First-principles data

formula, space group, method, largest atomic moment [μB], magnetisation [T], size of the spin polarisation at Fermi level [%], lead of parallel spins over the best other order [meV per magnetic atom]
ZrFe2Co6Al3, Immm, r2SCAN meta-GGA, 2.98, 0.88, 98, 109
Cu3GaO3, P1, r2SCAN meta-GGA, 0.58, 0.02, 18, -55
Ni2Pd3Cu2Au, P4mm, r2SCAN meta-GGA, 0.90, 0.00, 0.00, -5
Ti7FeC6N2, Fm-3m, r2SCAN meta-GGA, 1.66, 0.00, 0.00, -44